Computed values

With HSE06 on r2SCAN geometries, we obtain for an O atom (bonded to 1 In, 1 Ga and 1 Zn; 2.79 Å from the defect) at an O vacancy (charge +2; the missing O was bonded to 1 In, 1 Ga and 1 Zn; nearest metals In at 2.3 Å, Zn at 2.4 Å, Ga at 2.7 Å, Zn at 2.9 Å and Zn at 3.5 Å) in a-InGaZnO4 (low density, 4.75 g/cc) (remark: such values missed their lab check; a learned potential made the glass; includes a lasting rearrangement of the glass) a quadrupole coupling C_Q of ¹⁷O of 4.75 MHz.